crystal & symmetry & system & method & electron work function [eV] \\
\hline
tetragonal CoSc2Si2 & P4/mbm, #127 & (100) slab, 9.1 Å thin film & GGA-PBEsol & 3.55 \\
tetragonal NiPt2Fe & I-4m2, #119 & (100) slab, 7.4 Å thin film & AM05 & 4.78 \\